DFT results

At the PBEsol level, FeMn (P-3m1) shows a volume of 10 Å³/atom.